Calculated properties

Mo(NH)Br adsorbed on Mo/N-terminated β-Mo2N(001) was studied in rev-vdW-DF2, where its shortest adsorbate-surface Mo-Mo bond length equals 2.66 Å, its shortest Br-Mo distance (adsorbate Br, surface Mo) equals 2.70 Å, its shortest N-Mo distance (adsorbate N, surface Mo) equals 2.05 Å, its adsorbate Mo–Br bond length equals 2.52 Å, its adsorbate Mo–N bond length equals 1.86 Å and its adsorbate N–H bond length equals 1.02 Å.
N-precovered Mo(110) (8.0 N per nm²) with adsorbed MoF (slab cell with a surface area of 1.12 nm²) was studied in rev-vdW-DF2, where its shortest adsorbate-surface Mo-Mo bond length equals 2.68 Å and its adsorbate Mo–F bond length equals 1.88 Å.